DFT results

Formula & Case & Functional & Remark & Net s spin on the atom (in its PAW sphere) [electrons] & Net p spin on the atom (in its PAW sphere) [electrons] & Net d spin on the atom (in its PAW sphere) [electrons] \\
\hline
low-density a-InGaZnO4 (ρ = 5.24 g/cm³) & In atom (neighbours O at 2.04, 2.11, 2.13, 2.27 and 2.35 Å; nearest metal Zn at 2.83 Å; 4.79 Å from the defect) at an O vacancy (charge +1; the missing O was bonded to 2 Ga and 2 Zn; nearest metals Ga at 1.7 Å, Zn at 2.1 Å, Zn at 2.3 Å, Ga at 2.6 Å and Zn at 3.5 Å) & DFT-r2SCAN & a learned potential made the glass; the structure isn't a minimum in HSE06; this form is never the stable one in HSE06 & 0.003 & 0.001 & 0.000 \\